formula; symmetry; method; remark; magnetic moment per atom [Bohr magnetons per atom]
KCuVOF5; Cc; r2SCAN+U; the magnetic order is undecided; 0.00
Fe2Mn; I4/mmm, tetragonal; r²SCAN; -; 0.00
MoN5Ti3; P-1, triclinic; r²SCAN; -; 0.00
cubic perovskite SrCrO3; Pm-3m; r²SCAN; -; 0.00
CoO6PSb; P2_1/c, monoclinic; r2SCAN+U+rVV10; the magnetic order is undecided; 0.33
Cu3GaO6; Ia-3, cubic; r²SCAN; -; 0.00
lanthanum pyrosilicate (La2Si2O7); C2/c, monoclinic; HSE06; -; 0.00
germanium(IV) sulfide (GeS2); P4_2/nmc, tetragonal; r2SCAN+rVV10; -; 0.00
CN2Ti; R-3m, rhombohedral; r²SCAN; -; 0.00
Fe2O5Ru; P-3c1, trigonal; r2SCAN+U; -; 0.00
AuCsKPb3RbSn; Pc, monoclinic; r²SCAN; -; 0.00
AsKTc; P4/nmm, tetragonal; r2SCAN+rVV10; the magnetic order is undecided; 0.00
AuF7Ru; P2_1/c, monoclinic; r2SCAN+rVV10; -; 0.00
Ba2CrO6Ru; P6_3mc, hexagonal; r²SCAN; -; 0.60
Y4Fe6NiSi9; C2; r²SCAN; the magnetic order is undecided; 0.00
Cr2Ge2TiZr; I4mm, tetragonal; r²SCAN; -; 0.00
aluminium arsenate (AlAsO4); Cmmm, orthorhombic; r2SCAN+rVV10; -; 0.00
Ba5Li2O15TeW2; P6_3mc, hexagonal; r2SCAN+U; -; 0.00
B6Ni2Ti3; Cmmm, orthorhombic; r²SCAN; -; 0.00
Mn2IrPd2Be; Pm; r²SCAN; -; 0.04
FNW; Pbam, orthorhombic; r²SCAN; -; 0.00
Zr5CSb3; P63/mcm; r²SCAN; -; 0.00
Nb2O6Se; P2_1, monoclinic; r2SCAN+rVV10; -; 0.00
CrRhV4; Cm, monoclinic; r²SCAN; -; 0.00